First-principles data

CoCl2(10-14) carrying one additional CoCl2 formula unit, ligand transfer Cl* + HCOOH → HCOO* + HCl, which hands HCOO to the added Co atom (originally bonded to 4 Cl), 1.49 nm² supercell by r²SCAN+rVV10 -> length of the new O-Co bond in the product 2.16 Å